Calculated properties

- low-density non-crystalline InGaZnO<sub>4</sub> (mass density 4.75 g/cm³), O atom (bonded to 2 Ga and 1 Zn; 3.26 Å from the defect) at interstitial H (charge +1; as a hydroxyl; nearest metals Zn at 2.5 Å, In at 2.6 Å, Ga at 2.6 Å, Zn at 2.6 Å and Zn at 2.8 Å): r²SCAN (remark: such values missed their lab check; a learned potential made the glass; includes a lasting rearrangement of the glass) ¹⁷O quadrupolar coupling constant C_Q 5.23 MHz, EFG tensor asymmetry 0.71
- non-crystalline In-Ga oxide of metal composition In:Ga = 1:1, O atom (bonded to 1 In and 2 Ga at 1.88 to 2.17 Å), quenched, defect-free, sample ID 1: LAK on r2SCAN geometries (remark: such values missed their lab check; a learned potential made the glass) ¹⁷O quadrupolar coupling constant C_Q 4.01 MHz
- amorphous In-Ga-Zn oxide (In:Ga:Zn = 1:1:4), O atom (bonded to 1 Ga and 3 Zn; 3.97 Å from the defect) at an O vacancy holding one H (charge +1; as H on metal; the missing O was bonded to 4 Zn; nearest metals Zn at 1.9 Å, Zn at 2.1 Å, Zn at 2.4 Å, Zn at 2.8 Å and Zn at 2.9 Å): HSE06 on r2SCAN geometries (remark: such values missed their lab check; a learned potential made the glass) ¹⁷O quadrupolar coupling constant C_Q -1.44 MHz
- amorphous phase of In-Ga-Zn-O with 3:1:2 cation stoichiometry, O atom (bonded to 2 In and 1 Zn; to 3 In and 1 Zn without the defect; 2.58 Å from the defect) at an O vacancy (charge 0; the missing O was bonded to 2 In and 1 Ga; nearest metals Ga at 1.5 Å, In at 1.8 Å, In at 2.5 Å, Ga at 3.4 Å and Zn at 3.5 Å): LAK on r2SCAN geometries (remark: such values missed their lab check; a learned potential made the glass) ¹⁷O quadrupolar coupling constant C_Q 4.42 MHz
- amorphous phase of In-Ga-Zn-O with 2:1:2 cation stoichiometry, O atom (bonded to 1 In and 2 Zn; 2.69 Å from the defect) at interstitial H (charge -1; as a hydroxyl; nearest metals Zn at 2.6 Å, In at 2.7 Å, In at 2.7 Å, Zn at 2.9 Å and In at 2.9 Å): HSE06 on r2SCAN geometries (remark: such values missed their lab check; a learned potential made the glass; it may ionize in a larger cell; metals trap two of the electrons, and in HSE06 such forms are almost never as stable as charge +1) ¹⁷O quadrupolar coupling constant C_Q 3.75 MHz
- amorphous phase of In-Ga-Zn-O with 4:2:3 cation stoichiometry, O atom (bonded to 4 In; 3.16 Å from the defect) at interstitial H (charge -1; as H on metal; nearest metals In at 1.8 Å, In at 2.2 Å, Zn at 2.4 Å, In at 2.5 Å and In at 3.1 Å): r²SCAN (remark: such values missed their lab check; a learned potential made the glass; usually not the lowest form at this charge) ¹⁷O quadrupolar coupling constant C_Q 2.53 MHz, EFG tensor asymmetry 0.85
- amorphous phase of In-Ga-Zn-O with 2:2:1 cation stoichiometry, O atom (bonded to 1 In and 2 Zn at 1.91 to 2.11 Å), quenched, defect-free, sample ID 3: r2SCAN with semicore states (remark: such values missed their lab check; a learned potential made the glass) ¹⁷O quadrupolar coupling constant C_Q 4.86 MHz